Computed values

Crystal, Functional, Remark, Distance to the nearest Cu atom (at the easiest hop's saddle) [Å], Height above the clean surface's outermost atom (at the easiest hop's saddle) [Å], Bader charge (at the easiest hop's saddle) [e], Magnitude of its Hirshfeld spin moment (at the easiest hop's saddle) [μB]
single Ta adatom on the Cu(100) surface, r2SCAN+rVV10, functionals disagree on its spin, 2.33, 1.64, 0.65, 1.74